First-principles data

clean (001) face of HfO2 in the monoclinic phase, surface O atom (bonded to 4 Hf; 2.8 Å below the adsorbate-free surface's top heavy atom) beside reacted SiH(NMe2)3 (split into C4H13N2Si (on Hf and O) and C2H6N (on Hf)), surface coverage 0.95 nm⁻² by r2SCAN+rVV10 (remark: the surface is metastable, as it has a lower form; other products may be lower) -> shortest bond length O-Hf 2.07 Å, longest bond length O-Hf 2.43 Å